{"compound": "α-cristobalite SiO2(101) with a single-silanol surface concentration of 4.9 × 10¹⁴ cm⁻²", "system": "reaction O-SiCl3* + H2O2 → O-SiCl2(OOH)* + HCl (co-reactant's ligand exchange; following O-H* + SiCl4 → O-SiCl3* + HCl; the grafted Si is bonded to one O of the surface), simulation cell of area 1.63 nm²", "method": "rev-vdW-DF2//r²SCAN+rVV10", "remark": "r2SCAN+rVV10 missed its lab check on barriers", "E_act (adsorbed reactants → TS) [eV]": 0.79, "saddle-point energy relative to the reactant asymptote [eV]": 0.17, "reverse barrier height measured from the adsorbed product state [eV]": 0.65}
{"compound": "H at an O vacancy site in amorphous Ga Zn oxide with Ga and Zn in the atomic ratio 1:5", "method": "HISS", "remark": "a learned potential made the glass; not checked against measurements", "spread (1σ) over sites in the smallest single-hop diffusion barrier of H among the cations, charge state +1 [eV]": 0.59}
{"compound": "chlorine-passivated Si0.5Ge0.5(100)-2×1 surface with a single Cl bonded to every dimer atom", "system": "etch step (*Si)2GeCl2 + HCl(g) → (*Si)GeCl3 + *SiH (HCl breaking the Ge-Si back bond; once the site has reacted with 1 HCl), central Ge with r(Ge–Cl) = 2.17, 2.19 Å and r(Ge–Si) = 2.41, 2.43 Å before reaction, scissile bond 2.43 Å, A_cell = 1.22 nm²", "method": "transition-state theory on HSE06-D3(BJ)//r²SCAN+rVV10 with a CCSD(T) cluster correction", "remark": "r2SCAN+rVV10 missed its lab check on barriers; includes the strain of a crowded layer; one random arrangement of the alloy", "log10 of the elementary-step rate per free surface site in s⁻¹ from the gas at p = 1 Torr and T = 25 °C": -32.2, "log10 of the elementary-step rate per free surface site in s⁻¹ from the gas at p = 1 Torr and T = 250 °C": -17.2, "log10 of the elementary-step rate per free surface site in s⁻¹ from the gas at p = 1 Torr and T = 600 °C": -9.1, "common logarithm of the rate coefficient in s⁻¹ for crossing the barrier from the adsorbed state at 25 °C": -26.1, "common logarithm of the rate coefficient in s⁻¹ for crossing the barrier from the adsorbed state at 250 °C": -10.1}
{"compound": "bromellite (BeO)", "system": "C_Be, 1×10²⁰ cm⁻³ defects in the -2 charge state, C displaced on relaxation into an interstitial–vacancy-like pair, without phonon–carrier scattering", "method": "PBEsol (partly with r²SCAN force constants) + T-matrix and Boltzmann transport", "remark": "the same calculation in r2SCAN missed its lab check on dopants that give free carriers; the defect's scattering is probably a little low", "κL (⊥ c, 300 K) [W m-1 K-1]": 125, "κL ∥ c at room temperature [W m-1 K-1]": 131}
{"compound": "BPSG dielectric containing three boron and two phosphorus atoms per 14 silicon atoms (represented by Si28B6P4O75)", "system": "reaction P-O + CH3OH → P-OCH3 + H-O of one molecule with one P-O bond, at one 1.58 Å bond of the attacked PO4 unit, selected for low transition-state energy, the leaving O bridging 1 P and 1 Si at an angle of 137°", "method": "rev-vdW-DF2 on r²SCAN+rVV10 geometries", "remark": "not checked against measurements; the glass is a bond-switching model", "encounter complex energy relative to the infinitely separated molecule and glass [eV]": -0.55}
{"compound": "α-Al2O3", "space_group": "R-3c, No. 167", "system": "Ru_i, charge +3, spin 1/2, about C1 symmetry, nucleus: Ru with 6 O at 1.93 to 2.07 Å and 1 Al at 2.26 Å, part of the defect and with the most spin", "method": "HSE06", "remark": "transition-metal guests' couplings missed their lab check; the orbital term is left out, and may be large", "A_iso(¹⁰¹Ru) [MHz]": 78.6, "¹⁰¹Ru anisotropic hyperfine constant b (A∥ = a + 2b) [MHz]": 32.7}
{"compound": "Si–Ge bond cleavage in SiH2(GeH3)-GeH3 (a cluster model of SiGe) by HF2⁻ in aqueous solution", "system": "2 additional explicit H₂O, etchant at 1 mol L⁻¹, associative reaction path", "method": "B3LYP-D4/C-PCM", "remark": "this method missed its lab check; ωB97M-V's barriers for Ge and SiGe are far above those from measured etch rates", "Gibbs free energy increase at 25 °C between the two points that define the ωB97M-V barrier [kJ/mol]": 102.9}
{"compound": "SiH3N(CH3)2* dissociation into SiH2N(CH3)2* and H* on Si-terminated Mo3Si(110) with 5.9 preadsorbed I atoms per nm²", "system": "A = 1.35 nm²", "method": "r²SCAN+rVV10//rev-vdW-DF2", "remark": "the same calculation in rev-vdW-DF2 missed its lab check on clean surfaces' barriers; the layer rearranges into a higher form than its reference, and a lower one may exist; getting through the layer probably has a higher barrier; it binds differently on the clean surface", "coverage-induced shift of the transition-state energy from its clean-surface value, both relative to the gas phase [eV]": 2.81}